Simulation summary

rock salt Al0.75Sc0.25N with As on 4.17% of the anion sites, stress-free, one quasi-random Al36Sc12N46As2 cell | r²SCAN (remark: not checked against measurements) | a-axis length 4.241 angstrom
wurtzite GaN with Li on 8.33% of the cation sites and Ti on 16.7% of the cation sites, stress-free, one quasi-random Ga36Ti8Li4N48 cell | HSE (remark: not checked against measurements) | a-axis length 3.212 angstrom | c 5.155 angstrom
Ca-doped rock-salt BaO (2 Ca replacing Ba in 16 formula units), one quasi-random cell, stress-free, space group Fmm2, pseudocubic axes a ≤ b ≤ c | GGA-PBEsol (remark: not checked against measurements) | unit-cell dimension a 5.389 angstrom | lattice parameter b 5.389 angstrom | lattice constant c 5.473 angstrom | V_cell/Z 39.74 Å3 | maximum deviation of the cell angles from 90° 0.2 °